Simulation summary

RuWNbTa (F-43m), (110) surface plane, 4.5-Å-thick slab
functional: r2SCAN
electronic density of states near the Fermi level (within about 0.2 eV): 1.037 states/eV per atom

zinc oxide (ZnO) (Pnma), (001) surface plane, 5.2-Å-thick slab
functional: r2SCAN+D3(BJ)
ionisation energy: 5.45 eV
experiment: ZnO (P63mc): ionisation energy 7.92 eV

Bi3Te4, sheet
functional: HSE06
vacuum work function: 4.32 eV

ordered YTe0.5Se0.5 (P4mm), (110) surface plane, 11.6-Å-thick slab
functional: HSE06
computed Eg: 0.00 eV